DFT results

r2SCAN+rVV10 predicts that monolayer H-terminated Si(110) (one H per top Si atom) after uptake of a further 6.4 H atoms per nm² (A = 1.25 nm² per surface cell) (remark: a rebuilt layer, which a real surface needn't reach; from a provisional projection) has a mean H-Si ICOHP (added H bonded to 1 Si) of -6.05 eV and a mean H-Si bond order ICOBI (added H bonded to 1 Si) of 0.95.